DFT results

With r2SCAN with HSE06 band edges, we obtain for the interface between HfPb and alumina (remark: a learned potential made the glass; doubtful) an E$_{F}$ − E$_{v}$ at the interface of 4.25 eV.

Calculations on the interface between CoSc and hafnium oxide with r2SCAN with HSE06 band edges (remark: a learned potential made the glass; doubtful) yield an E$_{F}$ − E$_{v}$ at the interface of 4.50 eV.

Calculations on tetragonal pentatantalum trisilicide (110) deposited on cubic lead selenide (110) with r2SCAN+rVV10 with HSE06 band edges (remark: this method failed a lab check: a barrier's change between two metals on one substrate) yield an E$_{F}$ − E$_{v}$ at the interface of 0.487 eV.

Calculations on monoclinic molybdenum dioxide (10$\bar{1}$) deposited on tetragonal bismuth oxytelluride (112) with r2SCAN+rVV10 with HSE06 band edges (remark: this method failed a lab check: a barrier's change between two metals on one substrate) yield an E$_{F}$ − E$_{v}$ at the interface of 0.750 eV.

With r2SCAN with hybrid band edges, we obtain for Si$_{0.9}$Hf$_{0.1}$O$_{2}$ on top of gallium nitride (remark: a learned potential made the glass) a valence band discontinuity (barrier for holes from GaN into Si$_{0.9}$Hf$_{0.1}$O$_{2}$) of 2.23 eV.

With r2SCAN with HSE06 band edges, we obtain for the interface between Ca$_{3}$V and alumina (remark: a learned potential made the glass; doubtful) an E$_{F}$ − E$_{v}$ at the interface of 5.02 eV.

Calculations on Ca on amorphous SiO2 with r2SCAN with HSE06 band edges (remark: a learned potential made the glass; doubtful) yield an E$_{F}$ − E$_{v}$ at the interface of 6.21 eV.

Calculations on the interface between Tc$_{3}$Zr and alumina with r2SCAN with HSE06 band edges (remark: a learned potential made the glass; doubtful) yield an E$_{F}$ − E$_{v}$ at the interface of 4.34 eV.

Calculations on the interface between Ni$_{3}$Au and hafnium oxide with r2SCAN with HSE06 band edges (remark: a learned potential made the glass; doubtful) yield an E$_{F}$ − E$_{v}$ at the interface of 3.46 eV.

With r2SCAN+rVV10 with HSE06 band edges, we obtain for cubic aluminum(111) deposited on rhombohedral Ge$_{4}$As$_{2}$Te$_{7}$(0001) (remark: this method failed a lab check: a barrier's change between two metals on one substrate) an E$_{F}$ − E$_{v}$ at the interface of 0.107 eV.

With r2SCAN with HSE06 band edges, we obtain for Nb3Au on amorphous HfO2 (remark: a learned potential made the glass; doubtful) an E$_{F}$ − E$_{v}$ at the interface of 4.02 eV.

With r2SCAN+rVV10 with HSE06 band edges, we obtain for hexagonal Ti$_{2}$AlN(0001) deposited on cubic indium antimonide (111)A (remark: this method failed a lab check: a barrier's change between two metals on one substrate) an E$_{F}$ − E$_{v}$ at the interface of 0.0681 eV.

Calculations on ML bismuth oxychloride on a tantalum(110) electrode with r2SCAN+rVV10 with HSE06 band edges (remark: this method failed a lab check: a barrier's change between two contacts, against spectra) yield an E$_{F}$ − E$_{v}$ at the interface of 3.97 eV.

With r2SCAN with hybrid band edges, we obtain for Si$_{0.6}$Zn$_{0.4}$O$_{1.6}$ on top of gallium nitride (remark: a learned potential made the glass) a valence band discontinuity (barrier for holes from GaN into Si$_{0.6}$Zn$_{0.4}$O$_{1.6}$) of 1.56 eV.

Calculations on Ta$_{0.7}$Si$_{0.3}$O$_{2.35}$ on top of 4H-SiC with r2SCAN with hybrid band edges (remark: a learned potential made the glass) yield a valence band discontinuity (barrier for holes from 4H-SiC into Ta$_{0.7}$Si$_{0.3}$O$_{2.35}$) of 2.48 eV.

With r2SCAN with HSE06 band edges, we obtain for the interface between Pt$_{3}$Ba and alumina (remark: a learned potential made the glass; doubtful) an E$_{F}$ − E$_{v}$ at the interface of 4.69 eV.

With r2SCAN+rVV10 with HSE06 band edges, we obtain for monolayer Bi2Te3 on Mg(0001) (remark: this method failed a lab check: a barrier's change between two contacts, against spectra) an E$_{F}$ − E$_{v}$ at the interface of 1.51 eV.

Calculations on GeO$_{1.45}$N$_{0.36}$ on top of gallium nitride with r2SCAN with hybrid band edges (remark: a learned potential made the glass) yield a valence band discontinuity (barrier for holes from GaN into GeO1.45N0.36) of 0.876 eV.

With r2SCAN with HSE06 band edges, we obtain for FeTc on amorphous Al2O3 (remark: a learned potential made the glass; doubtful) an E$_{F}$ − E$_{v}$ at the interface of 4.01 eV.

With r2SCAN with hybrid band edges, we obtain for Si$_{0.8}$Y$_{0.2}$O$_{1.9}$ on top of gallium nitride (remark: a learned potential made the glass) a valence band discontinuity (barrier for holes from GaN into Si$_{0.8}$Y$_{0.2}$O$_{1.9}$) of 1.89 eV.

Calculations on Ti$_{0.6}$Ga$_{0.4}$O$_{1.8}$ on top of gallium nitride with r2SCAN with hybrid band edges (remark: a learned potential made the glass) yield a valence band discontinuity (barrier for holes from GaN into Ti$_{0.6}$Ga$_{0.4}$O$_{1.8}$) of 0.965 eV.

Calculations on the interface between Sr$_{3}$Hf and hafnium oxide with r2SCAN with HSE06 band edges (remark: a learned potential made the glass; doubtful) yield an E$_{F}$ − E$_{v}$ at the interface of 4.67 eV.

With r2SCAN with HSE06 band edges, we obtain for the interface between Fe$_{3}$Ta and hafnium oxide (remark: a learned potential made the glass; doubtful) an E$_{F}$ − E$_{v}$ at the interface of 3.99 eV.

Calculations on ML lead iodide on a nickel(111) electrode with r2SCAN+rVV10 with HSE06 band edges (remark: this method failed a lab check: a barrier's change between two contacts, against spectra) yield an E$_{F}$ − E$_{v}$ at the interface of 2.77 eV.

With r2SCAN with hybrid band edges, we obtain for Al$_{0.6}$P$_{0.4}$O$_{1.9}$ on top of gallium nitride (remark: a learned potential made the glass) a valence band discontinuity (barrier for holes from GaN into Al$_{0.6}$P$_{0.4}$O$_{1.9}$) of 1.64 eV.

With r2SCAN with HSE06 band edges, we obtain for the interface between CaIr and alumina (remark: a learned potential made the glass; doubtful) an E$_{F}$ − E$_{v}$ at the interface of 5.03 eV.

Calculations on the interface between Ga$_{3}$Cu and alumina with r2SCAN with HSE06 band edges (remark: a learned potential made the glass; doubtful) yield an E$_{F}$ − E$_{v}$ at the interface of 4.51 eV.

Calculations on La$_{0.5}$Sr$_{0.5}$O$_{0.76}$N$_{0.33}$ on top of 4H-SiC with r2SCAN with hybrid band edges (remark: a learned potential made the glass) yield a valence band discontinuity (barrier for holes from 4H-SiC into La$_{0.5}$Sr$_{0.5}$O$_{0.76}$N$_{0.33}$) of -0.142 eV.

With r2SCAN with HSE06 band edges, we obtain for Ni3Ir on amorphous ZrO2 (remark: a learned potential made the glass; doubtful) an E$_{F}$ − E$_{v}$ at the interface of 3.44 eV.

Calculations on the interface between calcium and hafnium silicate with r2SCAN with HSE06 band edges (remark: a learned potential made the glass; doubtful) yield an E$_{F}$ − E$_{v}$ at the interface of 5.15 eV.

With r2SCAN with HSE06 band edges, we obtain for the interface between CoZr and zirconia (remark: a learned potential made the glass; doubtful) an E$_{F}$ − E$_{v}$ at the interface of 4.22 eV.

With r2SCAN with HSE06 band edges, we obtain for the interface between LaSr and alumina (remark: a learned potential made the glass; doubtful) an E$_{F}$ − E$_{v}$ at the interface of 5.09 eV.